DFT results

PtNiSi$_2$ (space group Pmc2$_1$) (+2.4% biaxial strain in (010), no Poisson relaxation) was studied in PBE, where its energy relative to the unstrained cell equals 17.79 meV/atom and its mean in-plane stress, positive in tension equals 8.143 GPa. Within PET-MAD-S 1.6 (machine-learned potential), TiWCP (space group R3m) (+3.6% biaxial strain in (10$\bar{1}$0), no Poisson relaxation) is found to have an energy relative to the unstrained cell of 46.39 meV/atom and a mean in-plane stress, positive in tension of 14.80 GPa.